Simulation summary

At the PBE+D3(BJ) level, a neutral Li interstitial in 1T-TiSe2 (P-3m1) (under -3.6% of biaxial strain in the (0001) plane, 27-atom cell) shows a largest shift of a host atom of 0.064 Å.
At the DFT (LDA) level, a sheet of SnPtS2Se2 shows a mean electron mass of 0.49 m_e.